DFT results

| compound | space group | functional | density [g/cm³] |
|---|---|---|---|
| Cr1 Pd3 Se4 | P-43m, cubic | r2SCAN meta-GGA | 5.86 |